Q: What does optB88-vdW//rev-vdW-DF2 give for the reaction CH<sub>3</sub>NC* + O* → CH<sub>2</sub>NC* + OH* on the Mo(110) surface (remark: the same calculation in rev-vdW-DF2 missed its lab check)?
A: The transition-state energy relative to the separately adsorbed reactants is 1.77 eV.